Calculated properties

At the HSE06 level, Sr3ZnO4 in Pm-3m, #221 shows a volume of 15.6 Å³ per atom.

According to r2SCAN, BaTa7O9 in P4/mmm, #123 has a lattice constant a of 4.191 Å, a lattice constant c of 12.40 Å, a density of 11.80 g/cm³ and a mean distance to the nearest neighbour of 2.144 Å.

According to HSE06, CsIH6 in R-3m, #166 has a volume of 20.2 Å³ per atom.

At the MS-PBEl level, CrGeO3 in Pmma, #51 (antiferromagnetic order between adjacent (100) planes) shows a largest spin moment on one atom of 3.598 μB.